PET-OMat-S (machine-learned potential) gives Mo2NbHf (space group Pm) a B0 of 176 GPa.

SevenNet-l3i5 (machine-learned potential) gives SrPb2SnTe4 (space group P2/m) a B0 of 34 GPa.

PBEsol predicts that Mo2WSi6 (space group C222) has a B0 of 226 GPa.

PET-MAD-S 1.6 (machine-learned potential) predicts that ordered Ge0.2Si0.8C (space group P3m1) has a B0 of 203 GPa.

PET-OMAD-S (machine-learned potential) gives Ba2Y2Ag2S2TeSe3 (space group Cm) a B0 of 49 GPa.

PET-MAD-S 1.6 (machine-learned potential) predicts that InRh3CaGe (space group P-6m2) has a B0 of 122 GPa.

MACE-MPA-0 (machine-learned potential) gives Zr4C2TeSe (space group P-6m2) a B0 of 150 GPa.

PBEsol predicts that CuHg2GaTe4 (space group I-42m) has a B0 of 48 GPa.

PET-OMAD-S+D3(BJ) (machine-learned potential) predicts that CaLi2I4 (space group Cmmm) has a B0 of 22 GPa.

PBEsol+U gives TiZn6O8 (space group Fm-3m) a B0 of 159 GPa.

PBEsol predicts that Zr5Ir (space group Cmmm) has a B0 of 123 GPa.

Stillinger-Weber (force field) gives HgCd4SeTe4 (space group I-4) a B0 of 45 GPa.

rVV10 gives Sc2CF2 (space group R-3m) a B0 of 61 GPa.

PET-MAD-S 1.6 (machine-learned potential) gives ordered GaAs0.8Sb0.2 (space group I-4m2) a B0 of 60 GPa.

Measurements on RuAl (Pm-3m) find a bulk modulus of 208 GPa. LDA gives B2 RuAl a B0 of 232 GPa.

PBEsol gives TaY3N4 (space group Cmmm) a B0 of 213 GPa.